{"formula": "TiCu4Al3", "sg": "No. 123", "xc": "r²SCAN", "formation energy per atom [eV per atom]": -0.19}
{"formula": "FeNi3B4", "sg": "No. 25", "xc": "PBEsol", "formation energy per atom [eV per atom]": -0.35}
{"formula": "Sn4WSe10", "sg": "No. 160", "xc": "PET-OMAD-S (machine-learned potential)", "remark": "doubtful: it includes the strain energy of another functional's geometry", "formation energy per atom [eV per atom]": -0.15}
{"formula": "Ca5Bi2O2", "sg": "P4/mmm", "xc": "SCAN", "formation energy per atom [eV per atom]": -1.97}
{"formula": "Al7PSb6", "sg": "No. 119", "xc": "PET-OMat-S (machine-learned potential)", "formation energy per atom [eV per atom]": -0.19}
{"formula": "CaTiIrAl", "sg": "No. 129", "xc": "LDA", "remark": "doubtful: it includes the strain energy of another functional's geometry", "formation energy per atom [eV per atom]": -0.34}
{"formula": "TaMo3S8", "sg": "No. 44", "xc": "r²SCAN+rVV10", "formation energy per atom [eV per atom]": -1.10}
{"formula": "ordered In0.2Ga0.8As", "sg": "No. 8", "xc": "HSE06", "formation energy per atom [eV per atom]": -0.44}
{"formula": "SrRuO3", "sg": "I4/mcm", "xc": "PBEsol", "formation energy per atom [eV per atom]": -1.89}
{"formula": "CaAgBi", "sg": "No. 194", "xc": "rev-vdW-DF2", "formation energy per atom [eV per atom]": -0.49}
{"formula": "WTi2Si2C5", "sg": "No. 160", "xc": "PBEsol", "formation energy per atom [eV per atom]": 0.06}
{"formula": "LuB2C2", "sg": "P4/mbm", "xc": "PBEsol", "formation energy per atom [eV per atom]": -0.44}
{"formula": "Y2Ir4InGe3", "sg": "No. 115", "xc": "mBEEF", "remark": "doubtful: it includes the strain energy of another functional's geometry", "formation energy per atom [eV per atom]": -0.77}
{"formula": "ZrIr3Ge4", "sg": "No. 6", "xc": "PBEsol", "formation energy per atom [eV per atom]": -0.40}
{"formula": "V3Mn4Ge", "sg": "No. 166", "xc": "MACE-MPA-0 (machine-learned potential)", "formation energy per atom [eV per atom]": -0.34}
{"formula": "CsHI2", "sg": "No. 140", "xc": "r²SCAN", "formation energy per atom [eV per atom]": -1.04}
{"formula": "NbSi4C5", "sg": "R3m", "xc": "MACE-MPA-0 (machine-learned potential)", "formation energy per atom [eV per atom]": -0.14}
{"formula": "ordered Ge0.5Sn0.5VC", "sg": "No. 119", "xc": "PET-OMat-S (machine-learned potential)", "formation energy per atom [eV per atom]": 0.65}
{"formula": "MgAu5Ag2", "sg": "No. 139", "xc": "PET-OMAD-S (machine-learned potential)", "formation energy per atom [eV per atom]": -0.23}
{"formula": "perovskite Ti3AlC", "xc": "PBEsol", "formation energy per atom [eV per atom]": -0.65}
{"formula": "Y4CuO7", "sg": "No. 12", "xc": "HSE06", "formation energy per atom [eV per atom]": -3.11}
{"formula": "La5YAs6", "sg": "C2/m", "xc": "PBEsol", "formation energy per atom [eV per atom]": -1.54}
{"formula": "IrSbTe", "sg": "No. 31", "xc": "LAK", "formation energy per atom [eV per atom]": -0.48}
{"formula": "MnIr2Ge", "sg": "Fm-3m", "xc": "vdW-DF2", "formation energy per atom [eV per atom]": -0.03}